Relaxed structures from a DFT study of CHOH adsorbed on Ru(10-15) precovered with 1.2 chd per nm²

They can include metastable forms and reference structures, such as a clean host or a free molecule. Learned potentials proposed many of the starting structures, and made any amorphous part.

A slab (C13H18ORu100), relaxed in rev-vdW-DF2 with the first 50 atoms held:
132
Lattice="14.2115 0 0 -6.4626 11.9131 0 0 0 25" pbc="T T F"
Ru 7.378 0.919 6
Ru 6.086 3.301 6
Ru 4.793 5.684 6
Ru 3.501 8.067 6
Ru 2.208 10.449 6
Ru 0.273 0.148 6.134
Ru -1.02 2.53 6.134
Ru -2.312 4.913 6.134
Ru -3.605 7.296 6.134
Ru -4.897 9.678 6.134
Ru 4.793 1.058 6.803
Ru 3.501 3.441 6.803
Ru 2.208 5.824 6.803
Ru 0.916 8.206 6.803
Ru -0.377 10.589 6.803
Ru 11.899 0.287 6.937
Ru 10.607 2.67 6.937
Ru 9.314 5.053 6.937
Ru 8.022 7.435 6.937
Ru 6.729 9.818 6.937
Ru 2.208 1.198 7.607
Ru 0.916 3.581 7.607
Ru -0.377 5.963 7.607
Ru -1.669 8.346 7.607
Ru -2.962 10.729 7.607
Ru 9.314 0.427 7.741
Ru 8.022 2.81 7.741
Ru 6.729 5.192 7.741
Ru 5.437 7.575 7.741
Ru 4.144 9.957 7.741
Ru -0.377 1.338 8.411
Ru -1.669 3.72 8.411
Ru -2.962 6.103 8.411
Ru -4.254 8.485 8.411
Ru -5.547 10.868 8.411
Ru 6.729 0.567 8.544
Ru 5.437 2.949 8.544
Ru 4.144 5.332 8.544
Ru 2.852 7.714 8.544
Ru 1.559 10.097 8.544
Ru 11.25 1.477 9.214
Ru 9.957 3.86 9.214
Ru 8.665 6.242 9.214
Ru 7.372 8.625 9.214
Ru 6.08 11.008 9.214
Ru 4.144 0.706 9.348
Ru 2.852 3.089 9.348
Ru 1.559 5.471 9.348
Ru 0.267 7.854 9.348
Ru -1.026 10.237 9.348
Ru 8.668 1.622 10.006
Ru 7.379 4.004 10.005
Ru 6.089 6.386 10.01
Ru 4.799 8.767 10.02
Ru 3.499 11.154 10.009
Ru 1.572 0.852 10.128
Ru 0.272 3.233 10.124
Ru -1.013 5.611 10.128
Ru -2.312 8 10.109
Ru -3.597 10.382 10.12
Ru 6.083 1.758 10.798
Ru 4.789 4.145 10.796
Ru 3.49 6.533 10.798
Ru 2.208 8.896 10.798
Ru 0.917 11.287 10.794
Ru 13.173 0.987 10.924
Ru 10.595 5.743 10.949
Ru 9.304 8.128 10.943
Ru 8.001 10.511 10.943
Ru 11.876 3.366 10.957
Ru 0.901 6.657 11.618
Ru -0.394 9.03 11.648
Ru -1.694 11.417 11.65
Ru 10.582 1.114 11.714
Ru 3.481 1.883 11.653
Ru 9.295 3.497 11.71
Ru 2.174 4.272 11.655
Ru 7.993 5.884 11.718
Ru 6.701 8.262 11.733
Ru 5.398 10.646 11.723
Ru 0.893 2.01 12.334
Ru -0.418 4.428 12.332
Ru -1.669 6.799 12.31
Ru -2.987 9.185 12.322
Ru -4.267 11.532 12.323
Ru 7.971 1.238 12.47
Ru 6.679 3.622 12.472
Ru 5.382 6.015 12.483
Ru 4.127 8.405 12.47
Ru 2.804 10.76 12.483
Ru 12.605 2.178 13.148
Ru 10.028 7.01 13.135
Ru 8.72 9.341 13.086
Ru 7.404 11.702 13.115
Ru 5.485 1.433 13.238
Ru 4.201 3.819 13.231
Ru 11.283 4.622 13.169
Ru 0.315 10.967 13.23
Ru 2.932 6.111 13.302
Ru 1.557 8.649 13.305
H 1.217 2.392 14.35
H 8.473 4.219 14.38
H 0.274 6.295 14.473
C 1.944 7.215 14.717
C 6.542 11.809 15.133
C 12.5 1.254 15.193
C -0.826 2.372 15.202
C 10.467 4.389 15.213
O 0.817 6.596 15.247
C -3.405 6.868 15.209
C 9.394 7.074 15.211
H 5.826 10.987 15.221
C -6.265 11.578 15.241
C 0.674 2.168 15.322
C 8.959 4.541 15.325
C -2.88 5.513 15.273
H 7.46 6.114 15.291
H 11.441 1.384 15.441
H -2.715 7.693 15.406
H 2.137 0.582 15.543
H 9.055 8.083 15.494
H 8.255 10.563 15.528
H -1.204 3.308 15.616
H 10.864 3.439 15.577
H -1.84 5.394 15.593
H 2.584 7.561 15.551
C 8.481 5.96 15.679
C 1.079 0.767 15.79
H 1.102 2.938 15.987
H 8.593 3.83 16.086
H 8.415 6.05 16.782
H 1 0.734 16.896

A slab (C13H18ORu100), relaxed in rev-vdW-DF2 with the first 50 atoms held:
132
Lattice="14.2115 0 0 -6.4626 11.9131 0 0 0 25" pbc="T T F"
Ru 7.378 0.919 6
Ru 6.086 3.301 6
Ru 4.793 5.684 6
Ru 3.501 8.067 6
Ru 2.208 10.449 6
Ru 0.273 0.148 6.134
Ru -1.02 2.53 6.134
Ru -2.312 4.913 6.134
Ru -3.605 7.296 6.134
Ru -4.897 9.678 6.134
Ru 4.793 1.058 6.803
Ru 3.501 3.441 6.803
Ru 2.208 5.824 6.803
Ru 0.916 8.206 6.803
Ru -0.377 10.589 6.803
Ru 11.899 0.287 6.937
Ru 10.607 2.67 6.937
Ru 9.314 5.053 6.937
Ru 8.022 7.435 6.937
Ru 6.729 9.818 6.937
Ru 2.208 1.198 7.607
Ru 0.916 3.581 7.607
Ru -0.377 5.963 7.607
Ru -1.669 8.346 7.607
Ru -2.962 10.729 7.607
Ru 9.314 0.427 7.741
Ru 8.022 2.81 7.741
Ru 6.729 5.192 7.741
Ru 5.437 7.575 7.741
Ru 4.144 9.957 7.741
Ru -0.377 1.338 8.411
Ru -1.669 3.72 8.411
Ru -2.962 6.103 8.411
Ru -4.254 8.485 8.411
Ru -5.547 10.868 8.411
Ru 6.729 0.567 8.544
Ru 5.437 2.949 8.544
Ru 4.144 5.332 8.544
Ru 2.852 7.714 8.544
Ru 1.559 10.097 8.544
Ru 11.25 1.477 9.214
Ru 9.957 3.86 9.214
Ru 8.665 6.242 9.214
Ru 7.372 8.625 9.214
Ru 6.08 11.008 9.214
Ru 4.144 0.706 9.348
Ru 2.852 3.089 9.348
Ru 1.559 5.471 9.348
Ru 0.267 7.854 9.348
Ru -1.026 10.237 9.348
Ru 8.666 1.623 10.005
Ru 7.379 4.005 10.004
Ru 6.089 6.388 10.009
Ru 4.795 8.763 10.01
Ru 3.505 11.154 10.019
Ru 1.571 0.85 10.127
Ru 0.273 3.238 10.127
Ru -1.013 5.607 10.124
Ru -2.309 7.998 10.113
Ru -3.599 10.383 10.118
Ru 6.087 1.755 10.791
Ru 4.788 4.14 10.8
Ru 3.497 6.527 10.793
Ru 2.196 8.916 10.799
Ru 0.917 11.28 10.798
Ru 13.171 0.985 10.924
Ru 9.302 8.126 10.945
Ru 8.005 10.51 10.94
Ru 11.879 3.368 10.959
Ru 10.595 5.747 10.95
Ru 0.891 6.659 11.645
Ru -0.391 9.04 11.621
Ru -1.69 11.408 11.65
Ru 10.578 1.113 11.716
Ru 3.478 1.889 11.652
Ru 9.297 3.498 11.709
Ru 2.18 4.262 11.655
Ru 7.993 5.882 11.717
Ru 6.704 8.265 11.73
Ru 5.398 10.648 11.723
Ru 0.895 2.009 12.33
Ru -0.419 4.428 12.337
Ru -1.668 6.801 12.31
Ru -2.987 9.183 12.321
Ru -4.271 11.531 12.325
Ru 7.977 1.231 12.48
Ru 6.677 3.624 12.471
Ru 5.386 6.007 12.471
Ru 4.091 8.394 12.482
Ru 2.832 10.787 12.47
Ru 12.607 2.174 13.149
Ru 10.021 7.006 13.14
Ru 8.721 9.342 13.085
Ru 7.402 11.699 13.115
Ru 5.484 1.437 13.226
Ru 4.199 3.822 13.241
Ru 11.285 4.625 13.166
Ru 2.9 6.192 13.227
Ru 1.646 8.499 13.305
Ru 0.27 11.039 13.304
H 1.232 2.369 14.353
H 8.497 4.104 14.379
H -1.005 8.731 14.479
C 0.679 9.621 14.721
C 6.52 11.825 15.13
C 12.495 1.276 15.195
C -0.815 2.382 15.198
C 10.474 4.393 15.21
H 7.403 5.992 15.184
C -3.496 6.883 15.236
C 9.297 7.032 15.191
H 5.793 11.012 15.212
C 7.921 11.574 15.244
C 0.682 2.155 15.322
C 8.961 4.481 15.315
C -2.919 5.55 15.279
O -0.447 9.005 15.252
H 11.44 1.419 15.452
H -2.853 7.728 15.49
H 8.909 8.025 15.468
H 8.213 10.554 15.533
H 2.122 0.55 15.556
H -1.178 3.327 15.606
H 10.907 3.459 15.575
H -1.869 5.469 15.576
C 8.409 5.885 15.623
H 1.325 9.963 15.55
C 1.066 0.75 15.796
H 1.12 2.919 15.99
H 8.625 3.777 16.096
H 8.284 5.987 16.719
H 0.98 0.721 16.902

A slab (C13H18ORu100), relaxed in rev-vdW-DF2 with the first 50 atoms held:
132
Lattice="14.2115 0 0 -6.4626 11.9131 0 0 0 25" pbc="T T F"
Ru 7.378 0.919 6
Ru 6.086 3.301 6
Ru 4.793 5.684 6
Ru 3.501 8.067 6
Ru 2.208 10.449 6
Ru 0.273 0.148 6.134
Ru -1.02 2.53 6.134
Ru -2.312 4.913 6.134
Ru -3.605 7.296 6.134
Ru -4.897 9.678 6.134
Ru 4.793 1.058 6.803
Ru 3.501 3.441 6.803
Ru 2.208 5.824 6.803
Ru 0.916 8.206 6.803
Ru -0.377 10.589 6.803
Ru 11.899 0.287 6.937
Ru 10.607 2.67 6.937
Ru 9.314 5.053 6.937
Ru 8.022 7.435 6.937
Ru 6.729 9.818 6.937
Ru 2.208 1.198 7.607
Ru 0.916 3.581 7.607
Ru -0.377 5.963 7.607
Ru -1.669 8.346 7.607
Ru -2.962 10.729 7.607
Ru 9.314 0.427 7.741
Ru 8.022 2.81 7.741
Ru 6.729 5.192 7.741
Ru 5.437 7.575 7.741
Ru 4.144 9.957 7.741
Ru -0.377 1.338 8.411
Ru -1.669 3.72 8.411
Ru -2.962 6.103 8.411
Ru -4.254 8.485 8.411
Ru -5.547 10.868 8.411
Ru 6.729 0.567 8.544
Ru 5.437 2.949 8.544
Ru 4.144 5.332 8.544
Ru 2.852 7.714 8.544
Ru 1.559 10.097 8.544
Ru 11.25 1.477 9.214
Ru 9.957 3.86 9.214
Ru 8.665 6.242 9.214
Ru 7.372 8.625 9.214
Ru 6.08 11.008 9.214
Ru 4.144 0.706 9.348
Ru 2.852 3.089 9.348
Ru 1.559 5.471 9.348
Ru 0.267 7.854 9.348
Ru -1.026 10.237 9.348
Ru 8.668 1.621 10.005
Ru 7.379 4.002 10.005
Ru 6.096 6.391 10.019
Ru 4.793 8.767 10.008
Ru 3.498 11.153 10.006
Ru 1.568 0.847 10.125
Ru 0.274 3.235 10.134
Ru -1.016 5.61 10.125
Ru -2.309 7.996 10.113
Ru -3.597 10.381 10.119
Ru 6.083 1.763 10.792
Ru 4.783 4.15 10.8
Ru 3.501 6.511 10.8
Ru 2.206 8.905 10.79
Ru 0.911 11.289 10.799
Ru 13.173 0.991 10.918
Ru 10.599 5.743 10.949
Ru 9.301 8.127 10.946
Ru 8.008 10.514 10.938
Ru 11.881 3.362 10.959
Ru 2.185 4.269 11.636
Ru 0.893 6.646 11.642
Ru -0.401 9.038 11.65
Ru -1.693 11.413 11.65
Ru 10.581 1.117 11.71
Ru 3.47 1.89 11.655
Ru 9.295 3.498 11.708
Ru 7.995 5.881 11.722
Ru 6.705 8.263 11.731
Ru 5.404 10.65 11.713
Ru 0.892 2.005 12.338
Ru -0.41 4.419 12.339
Ru -1.674 6.798 12.315
Ru -2.984 9.183 12.32
Ru -4.267 11.533 12.328
Ru 7.971 1.237 12.47
Ru 6.67 3.631 12.483
Ru 5.427 6.029 12.463
Ru 4.096 8.384 12.475
Ru 2.798 10.77 12.469
Ru 10.028 7.01 13.142
Ru 8.718 9.346 13.088
Ru 7.38 11.676 13.104
Ru 5.487 1.433 13.228
Ru 12.599 2.154 13.157
Ru 11.279 4.608 13.165
Ru 1.61 8.591 13.228
Ru 0.315 10.966 13.24
Ru 4.235 3.749 13.306
Ru 2.879 6.289 13.298
H 8.461 4.226 14.386
H 1.122 2.08 14.594
H 1.657 4.186 14.674
C 3.418 4.954 14.747
H 5.562 10.856 14.981
C 6.319 11.645 15.022
C 12.327 1.106 15.131
C 10.464 4.344 15.205
C -3.357 6.811 15.208
C 9.447 7.048 15.233
C 7.694 11.334 15.248
H 11.256 1.266 15.294
C -0.957 2.175 15.282
C 8.96 4.526 15.331
C -2.856 5.447 15.266
H 7.495 6.13 15.332
O 2.266 4.503 15.383
H -2.65 7.624 15.393
C 0.516 1.883 15.521
H 4.128 5.312 15.514
H 9.138 8.062 15.529
H 7.92 10.283 15.491
H 10.839 3.38 15.553
H -1.814 5.304 15.569
H -1.326 3.107 15.715
C 8.517 5.95 15.705
H 1.877 0.22 15.812
C 0.807 0.441 15.955
H 8.585 3.814 16.086
H 0.923 2.587 16.264
H 8.469 6.032 16.809
H 0.605 0.355 17.042
